## alpha-Al2O3 (R-3c), P on O's site, charge 0, spin 1/2, about C2 symmetry, nucleus: Al with 5 O at 1.79 to 2.14 Å and 1 P at 2.24 Å, 2.24 Å from the atom with the most spin, mean of 2 alike
HSE results
quadrupole coupling eQVzz/h of ²⁷Al: -12.0 MHz
field-gradient asymmetry η: 0.30
net spin on the atom (in its Voronoi cell): 0.043 electrons
net s spin on the atom (in its PAW sphere): 0.006 electrons
net p spin on the atom (in its PAW sphere): 0.011 electrons
net d spin on the atom (in its PAW sphere): 0.006 electrons

## AlN, N-site vacancy, charge +2, spin 1/2, about C3v symmetry, nucleus: Al with 4 N at 1.87 to 1.92 Å, 2.97 Å from the atom with the most spin, mean of 6 alike
HSE results
remark: the sign means little, as η is near 1
quadrupole coupling eQVzz/h of ²⁷Al: 3.19 MHz
field-gradient asymmetry η: 0.97